According to r2SCAN ΔSCF on r2SCAN+rVV10 geometries, a surface Zn atom (bonded to 4 O, and to O of the adsorbate; 1.1 Å below the adsorbate-free surface's top heavy atom) beside adsorbed atomic O on hydroxylated wurtzite ZnO(0001), with 5.6 bridging OH per nm² (coverage 0.92 per nm²) (remark: the slab has an unscreened polarization field; a bond of the surface opens) has a ΔBE_final(Zn 2p3/2) vs. substrate peak of 0.37 eV.